Calculated properties

Task: estimate the DD-PBE0 on HSE06 geometries result for a complex of an As dopant on a Si site and a Ga dopant on a Si site in alpha-quartz silica in P3₂21, no. 154 (charge +1, spin 1/2, about C1 symmetry) (remark: HSE06, which gave the structure, may spread the hole too far).
Answer: total arsenic spin population 0.00 electrons, total gallium spin population -0.01 electrons, total oxygen spin population 1.02 electrons and total silicon spin population -0.01 electrons

Q: What does HSE06 hybrid DFT give for a complex of antisite Ga on the As sublattice and a S dopant on an As site in zinc-blende gallium arsenide in F4̄3m, no. 216 (charge +1, spin 1, about Cs symmetry) (remark: the ground state is unsure)?
A: The total arsenic spin population is 0.77 electrons, the total gallium spin population is 1.23 electrons and the total sulfur spin population is 0.00 electrons.